First-principles data

Compound  Symmetry  System  Method  Remark  γ_surf [J/m^2]
KGdPdO3  C2/m  (100) surface plane, 12.5 Å thick film  PBEsol  -  0.69
Ba2O  P4/nmm  (100) surface, 10.1 Å film  PBEsol  -  0.27
CaLa2Zn  P4mm  (110) surface plane, 12.9 Å thick film  rev-vdW-DF2  doubtful: it includes the strain energy of another functional's geometry  0.81
Ti4CoGe3  I4/mcm  (101) surface plane, 6.6 Å thick film  HSE06  doubtful: it includes the strain energy of another functional's geometry  1.92
L10 VPt  -  (101) surface plane, 11.0 Å thick film  r²SCAN  -  2.39
Ba3RhC3N3  P6_3/m  (0001) surface plane, 5.7 Å thick film  r²SCAN  -  0.55
Ir3Rh  P63/mmc  (0001) surface, 4.4 Å film  r²SCAN+rVV10  doubtful: it includes the strain energy of another functional's geometry  2.69
BaMg2Ag2Ga2  R-3m  (10-11) surface plane, 11.6 Å thick film  r²SCAN  -  0.97
Zr5S2  C2/c  (001) surface plane, 6.4 Å thick film  MACE-MPA-0 (machine-learned potential)  -  1.35
TiAu3Zn2  P4/mmm  (110) surface plane, 10.8 Å thick film  PET-OMat-S (machine-learned potential)  -  1.00
CsKAgSb  Ama2  (110) surface plane, 5.1 Å thick film  PBEsol  -  0.35
Y4CTe2  C2/m  (001) surface plane, 7.3 Å thick film  PET-OMAD-S (machine-learned potential)  -  0.52
Pb4SnSSe4  R3m  (11-20) surface plane, 4.3 Å thick film  revTPSS  doubtful: it includes the strain energy of another functional's geometry  0.22
Ti3VO8  Immm  (010) surface, 9.7 Å film  rMS-RPBEl  doubtful: it includes the strain energy of another functional's geometry  0.62
Ba3Sn2  P4_32_12  (100) surface plane, 6.5 Å thick film  r²SCAN  -  0.55
MgNbCo2  P4/mmm  (110) surface, 4.3 Å film  PBEsol  -  1.78